DFT results

PBEsol on HSE06 geometries gives a complex of a substitutional F impurity at the O site and the H interstitial (F$_\text{O}$–H$_\text{i}$) in alpha-quartz SiO$_2$ (charge -1, spin 1/2, about C1 symmetry, nucleus: O with 2 Si at 1.59 to 1.71 Å, 3.02 Å from the atom with the most spin) (remark: this charge is never the stable one) a ¹⁷O hyperfine coupling (A$_{xx}$ + A$_{yy}$ + A$_{zz}$)/3 of -10.4 MHz, a ¹⁷O anisotropic HFCC A$_{aniso}$ (A∥ = A$_{iso}$ + 2A_aniso) of -3.45 MHz, a ¹⁷O NQCC of -5.31 MHz and an atomic spin population (Voronoi partitioning) of 0.031 electrons.
DD-PBE0 on HSE06 geometries predicts that a substitutional Au impurity at the Hf site (Au$_\text{Hf}$) in m-HfO$_2$ (charge -2, spin 1/2, about C1 symmetry, nucleus: O with 4 Hf at 2.10 to 2.29 Å, 4.47 Å from the atom with the most spin) has a ¹⁷O hyperfine coupling (A$_{xx}$ + A$_{yy}$ + A$_{zz}$)/3 of -5.42 MHz, a ¹⁷O anisotropic HFCC A$_{aniso}$ (A∥ = A$_{iso}$ + 2A_aniso) of -1.71 MHz, a ¹⁷O NQCC of -0.69 MHz and an atomic spin population (Voronoi partitioning) of 0.010 electrons.